Computed values

PbZnF6 (R-3); r²SCAN+rVV10, averaged at 300 K; ⟨mh*⟩: 3.01 m_0
LiInF4 (Pbcn); r²SCAN+rVV10, averaged at 300 K; ⟨mh*⟩: 9.35 m_0
Ca2CdBr6 (R-3); r²SCAN, averaged at 300 K; ⟨mh*⟩: 1.74 m_0
orthorhombic GaOCl (gallium oxychloride) (Pmmn); r²SCAN+rVV10, averaged at 300 K; ⟨mh*⟩: 1.93 m_0
TlGaCl4 (I-42m); r²SCAN+rVV10, averaged at 300 K; ⟨mh*⟩: 1.18 m_0
rhombohedral AgLu2KS4 (R3m); r²SCAN, averaged at 300 K; ⟨mh*⟩: 0.99 m_0
CdSb2O4 (C2/m); r²SCAN+D4, averaged at 300 K; ⟨mh*⟩: 1.22 m_0